Relaxed structures from a DFT study of the reaction H(g) + Cl* → HCl(g) (abstraction by a radical) at a surface Si atom on otherwise H-covered 3C-SiC(001)-2×1

They can include metastable forms and reference structures, such as a clean host or a free molecule. Learned potentials proposed many of the starting structures, and made any amorphous part.

A slab (C48ClH31Si64), relaxed in r2SCAN+rVV10 with the first 48 atoms held:
144
Lattice="12.311 0 0 0 12.311 0 0 0 25" pbc="T T F"
H 1.539 1.739 6
H 4.617 1.739 6
H 7.694 1.739 6
H 10.772 1.739 6
H 1.539 4.416 6
H 4.617 4.416 6
H 7.694 4.416 6
H 10.772 4.416 6
H 1.539 7.895 6
H 4.617 7.895 6
H 7.694 7.895 6
H 10.772 7.895 6
H 1.539 10.572 6
H 4.617 10.572 6
H 7.694 10.572 6
H 10.772 10.572 6
Si 1.539 1.21 7.393
Si 4.617 1.21 7.393
Si 7.694 1.21 7.393
Si 10.772 1.21 7.393
Si 1.539 4.946 7.393
Si 4.617 4.946 7.393
Si 7.694 4.946 7.393
Si 10.772 4.946 7.393
Si 1.539 7.365 7.393
Si 4.617 7.365 7.393
Si 7.694 7.365 7.393
Si 10.772 7.365 7.393
Si 1.539 11.101 7.393
Si 4.617 11.101 7.393
Si 7.694 11.101 7.393
Si 10.772 11.101 7.393
C 0 1.539 8.399
C 3.078 1.539 8.399
C 6.156 1.539 8.399
C 9.233 1.539 8.399
C 0 4.617 8.399
C 3.078 4.617 8.399
C 6.156 4.617 8.399
C 9.233 4.617 8.399
C 0 7.694 8.399
C 3.078 7.694 8.399
C 6.156 7.694 8.399
C 9.233 7.694 8.399
C 0 10.772 8.399
C 3.078 10.772 8.399
C 6.156 10.772 8.399
C 9.233 10.772 8.399
Si 3.09 0 9.527
Si 6.143 0 9.527
Si 9.246 0 9.526
Si 12.3 0 9.527
Si 3.09 3.078 9.457
Si 6.143 3.078 9.457
Si 9.244 3.078 9.456
Si 12.3 3.077 9.455
Si 3.09 6.155 9.527
Si 6.142 6.156 9.528
Si 9.245 6.156 9.527
Si 12.299 6.155 9.525
Si 3.09 9.233 9.457
Si 6.142 9.233 9.457
Si 9.244 9.233 9.456
Si 12.3 9.234 9.455
C 1.539 3.077 10.532
C 7.692 3.08 10.537
C 1.539 9.234 10.532
C 7.692 9.232 10.536
C 1.54 0 10.575
C 4.617 0 10.628
C 7.696 0 10.573
C 10.773 0 10.626
C 4.617 3.08 10.59
C 10.773 3.074 10.581
C 1.539 6.155 10.574
C 4.617 6.156 10.632
C 7.693 6.156 10.58
C 10.772 6.155 10.625
C 4.617 9.231 10.59
C 10.773 9.237 10.581
Si 1.54 1.552 11.623
Si 7.695 1.551 11.623
Si 1.538 4.603 11.621
Si 7.696 4.603 11.629
Si 1.538 7.709 11.621
Si 7.696 7.708 11.628
Si 1.54 10.759 11.623
Si 7.695 10.76 11.622
Si 4.617 1.551 11.719
Si 10.773 1.55 11.716
Si 4.613 4.606 11.724
Si 10.775 4.599 11.708
Si 4.613 7.705 11.724
Si 10.775 7.712 11.708
Si 4.617 10.76 11.719
Si 10.773 10.761 11.716
C 0.02 1.545 12.758
C 3.058 1.546 12.76
C 6.178 1.545 12.756
C 9.214 1.544 12.758
C 0.017 4.606 12.752
C 3.053 4.61 12.76
C 6.169 4.615 12.783
C 9.223 4.603 12.751
C 0.017 7.705 12.751
C 3.053 7.701 12.76
C 6.169 7.696 12.782
C 9.223 7.708 12.751
C 0.02 10.766 12.758
C 3.058 10.765 12.76
C 6.178 10.766 12.756
C 9.214 10.766 12.758
Si 0.348 0 13.788
Si 2.73 0 13.79
Si 6.504 0 13.787
Si 8.886 0 13.788
Si 0.347 3.078 13.803
Si 2.728 3.079 13.807
Si 6.507 3.067 13.815
Si 8.89 3.076 13.805
Si 0.336 6.156 13.775
Si 2.705 6.155 13.784
Si 6.564 6.156 13.776
Si 8.914 6.156 13.769
Si 0.347 9.233 13.803
Si 2.728 9.232 13.807
Si 6.506 9.244 13.815
Si 8.889 9.235 13.805
H 3.438 0 15.095
H 5.793 0 15.09
H 9.596 0 15.093
H 11.949 0 15.093
H 5.789 3.032 15.111
H 3.446 3.082 15.107
H 9.608 3.078 15.104
H 11.94 3.08 15.103
H 3.357 6.156 15.11
H 9.588 6.155 15.091
H 11.94 6.156 15.081
H 3.446 9.229 15.107
H 9.608 9.233 15.104
H 11.939 9.23 15.102
H 5.789 9.279 15.11
Cl 5.883 6.156 15.736

A slab (C48ClH32Si64, net moment 1 μB), relaxed in r2SCAN+rVV10 with the first 48 atoms held:
145
Lattice="12.311 0 0 0 12.311 0 0 0 25" pbc="T T F"
H 1.539 1.739 6
H 4.617 1.739 6
H 7.694 1.739 6
H 10.772 1.739 6
H 1.539 4.416 6
H 4.617 4.416 6
H 7.694 4.416 6
H 10.772 4.416 6
H 1.539 7.895 6
H 4.617 7.895 6
H 7.694 7.895 6
H 10.772 7.895 6
H 1.539 10.572 6
H 4.617 10.572 6
H 7.694 10.572 6
H 10.772 10.572 6
Si 1.539 1.21 7.393
Si 4.617 1.21 7.393
Si 7.694 1.21 7.393
Si 10.772 1.21 7.393
Si 1.539 4.946 7.393
Si 4.617 4.946 7.393
Si 7.694 4.946 7.393
Si 10.772 4.946 7.393
Si 1.539 7.365 7.393
Si 4.617 7.365 7.393
Si 7.694 7.365 7.393
Si 10.772 7.365 7.393
Si 1.539 11.101 7.393
Si 4.617 11.101 7.393
Si 7.694 11.101 7.393
Si 10.772 11.101 7.393
C 0 1.539 8.399
C 3.078 1.539 8.399
C 6.156 1.539 8.399
C 9.233 1.539 8.399
C 0 4.617 8.399
C 3.078 4.617 8.399
C 6.156 4.617 8.399
C 9.233 4.617 8.399
C 0 7.694 8.399
C 3.078 7.694 8.399
C 6.156 7.694 8.399
C 9.233 7.694 8.399
C 0 10.772 8.399
C 3.078 10.772 8.399
C 6.156 10.772 8.399
C 9.233 10.772 8.399
Si 3.09 0 9.527
Si 6.143 0 9.527
Si 9.246 0 9.526
Si 12.3 0 9.527
Si 3.09 3.078 9.457
Si 6.143 3.078 9.457
Si 9.244 3.078 9.456
Si 12.3 3.077 9.455
Si 3.09 6.155 9.528
Si 6.142 6.155 9.528
Si 9.245 6.156 9.527
Si 12.299 6.155 9.525
Si 3.09 9.233 9.457
Si 6.143 9.233 9.457
Si 9.244 9.233 9.456
Si 12.3 9.234 9.455
C 1.539 3.077 10.532
C 7.692 3.079 10.536
C 1.539 9.234 10.532
C 7.692 9.232 10.536
C 1.54 0 10.575
C 4.617 0 10.628
C 7.696 0 10.573
C 10.773 0 10.627
C 4.617 3.08 10.59
C 10.773 3.074 10.581
C 1.539 6.155 10.574
C 4.617 6.156 10.632
C 7.693 6.156 10.58
C 10.772 6.156 10.625
C 4.617 9.231 10.59
C 10.773 9.237 10.581
Si 1.54 1.552 11.623
Si 7.695 1.551 11.623
Si 1.538 4.602 11.621
Si 7.696 4.603 11.628
Si 1.538 7.709 11.621
Si 7.696 7.708 11.628
Si 1.54 10.759 11.624
Si 7.695 10.76 11.623
Si 4.617 1.552 11.719
Si 10.773 1.551 11.716
Si 4.613 4.606 11.724
Si 10.775 4.599 11.709
Si 4.613 7.705 11.724
Si 10.776 7.712 11.709
Si 4.617 10.759 11.719
Si 10.773 10.76 11.716
C 0.021 1.545 12.758
C 3.058 1.546 12.761
C 6.178 1.545 12.756
C 9.214 1.545 12.758
C 0.017 4.606 12.752
C 3.053 4.61 12.76
C 6.169 4.615 12.782
C 9.223 4.603 12.752
C 0.017 7.705 12.751
C 3.053 7.701 12.76
C 6.169 7.697 12.782
C 9.223 7.708 12.752
C 0.02 10.766 12.758
C 3.058 10.765 12.761
C 6.178 10.766 12.756
C 9.214 10.767 12.758
Si 0.348 0 13.788
Si 2.73 0 13.79
Si 6.504 0 13.787
Si 8.886 0 13.788
Si 0.347 3.078 13.803
Si 2.729 3.079 13.807
Si 6.506 3.067 13.815
Si 8.889 3.076 13.805
Si 0.336 6.155 13.775
Si 2.705 6.155 13.785
Si 6.564 6.156 13.774
Si 8.913 6.156 13.769
Si 0.347 9.233 13.803
Si 2.728 9.232 13.808
Si 6.507 9.244 13.815
Si 8.889 9.235 13.805
H 3.438 0 15.095
H 5.793 0 15.09
H 9.596 0 15.093
H 11.949 0 15.093
H 5.788 3.032 15.111
H 3.446 3.083 15.108
H 9.609 3.078 15.103
H 11.94 3.08 15.103
H 3.356 6.155 15.11
H 9.584 6.155 15.093
H 11.939 6.156 15.08
H 3.447 9.227 15.108
H 9.609 9.233 15.104
H 11.939 9.23 15.102
H 5.788 9.279 15.11
Cl 5.882 6.156 15.735
H 5.753 6.009 18.675
